Task: estimate the DFT-PBEsol result for MgY2O4 (Fd-3m).
Answer: ω_max(Γ) of the simulation cell 544.1 cm⁻¹

Q: What does DFT (LDA) give for NaBaSrO6I (F-43m)?
A: The ω_max(Γ) of the simulation cell is 746.7 cm⁻¹.

Task: estimate the hybrid DFT (HSE06) result for germania (GeO2) (Pa-3).
Answer: ω_max(Γ) of the simulation cell 732.5 cm⁻¹

Q: What does DFT (r2SCAN) give for cinnabar-type HgSe (P3121) (on the lattice of CdSe)?
A: The ω_max(Γ) of the simulation cell is 219.0 cm⁻¹.

Task: estimate the MACE-MPA-0 (machine-learned potential) result for SrCu3SO3 (Pm).
Answer: ω_max(Γ) of the simulation cell 488.4 cm⁻¹

Task: estimate the DFT (r2SCAN) result for CuAl2S3Br (Cm).
Answer: ω_max(Γ) of the simulation cell 461.5 cm⁻¹

Q: What does DFT (r2SCAN) give for ordered Cd0.25Hg0.75SnSe (P3m1) (remark: doubtful: differences from other cells or methods may come from unequal k-meshes, smearings or other settings)?
A: The ω_max(Γ) of the simulation cell is 160.6 cm⁻¹.

Q: What does DFT (r2SCAN) give for KYIn2I3Cl3 (P1)?
A: The ω_max(Γ) of the simulation cell is 250.1 cm⁻¹.

Task: estimate the DFT (r2SCAN) result for ordered Cs0.25Rb0.25Li0.5Cl (Amm2).
Answer: ω_max(Γ) of the simulation cell 369.9 cm⁻¹

Task: estimate the hybrid DFT (HSE06) result for Mg2HgS3 (Cc).
Answer: ω_max(Γ) of the simulation cell 349.5 cm⁻¹

Q: What does DFT-PBEsol give for NaAlTe2 (I4/mcm)?
A: The ω_max(Γ) of the simulation cell is 334.8 cm⁻¹.

Q: What does DFT-PBEsol give for Ga4PN3 (P63mc)?
A: The ω_max(Γ) of the simulation cell is 614.5 cm⁻¹ and the ΔE_mix vs. P63mc GaN and P63mc GaP is 149.4 meV/atom.

Task: estimate the DFT (r2SCAN) result for LaGaOSeS (P21/m).
Answer: ω_max(Γ) of the simulation cell 679.7 cm⁻¹ and ΔE_mix vs. Pbcm LaGaOS2 and Pbcm LaGaOSe2 7.387 meV/atom

Task: estimate the DFT (r2SCAN) result for Ca3Cd2Se4Te (Cm).
Answer: ω_max(Γ) of the simulation cell 200.8 cm⁻¹

Task: estimate the r2SCAN+D4 result for CuAlSeS (Pm).
Answer: ω_max(Γ) of the simulation cell 491.4 cm⁻¹ and ΔE_mix vs. P42/m CuAlSe2 and P42/m CuAlS2 0.664 meV/atom

Q: What does rVV10 give for 1T-hafnium diselenide (P-3m1)?
A: The ω_max(Γ) of the simulation cell is 206.4 cm⁻¹.

Q: What does DFT (r2SCAN) give for mercury(II) molybdate (HgMoO4) (C2/c)?
A: The ω_max(Γ) of the simulation cell is 931.7 cm⁻¹.

Task: estimate the r2SCAN+D3(BJ) result for InAl5N6 (P31m).
Answer: ω_max(Γ) of the simulation cell 784.4 cm⁻¹

Q: What does MACE-MPA-0 (machine-learned potential) give for Ge4Sn3C (Pm)?
A: The ω_max(Γ) of the simulation cell is 455.9 cm⁻¹.

Task: estimate the DFT-PBEsol result for Sr5Ca3Ru2N8 (P1) (remark: doubtful: differences from other cells or methods may come from unequal k-meshes, smearings or other settings).
Answer: ω_max(Γ) of the simulation cell 685.0 cm⁻¹

Q: What does hybrid DFT (HSE06) give for CsKTlTaSe4 (I222)?
A: The ω_max(Γ) of the simulation cell is 274.8 cm⁻¹ and the ΔE_mix vs. I-42m K2TlTaSe4 and I-42m Cs2TlTaSe4 is 2.403 meV/atom.

Q: What does hybrid DFT (HSE06) give for HgZn3SeTeS2 (Pmm2)?
A: The ω_max(Γ) of the simulation cell is 304.1 cm⁻¹ and the ΔE_mix vs. Pmm2 HgZn3SeTe3 and Pmm2 HgZn3SeS3 is 20.75 meV/atom.

Q: What does hybrid DFT (HSE06) give for Cs2SnPbSb2 (Pm)?
A: The ω_max(Γ) of the simulation cell is 158.5 cm⁻¹ and the ΔE_mix vs. P3m1 CsSnSb and P3m1 CsPbSb is 1.065 meV/atom.

Q: What does DFT-PBEsol give for CsRbCaClI3 (Imm2)?
A: The ω_max(Γ) of the simulation cell is 275.4 cm⁻¹.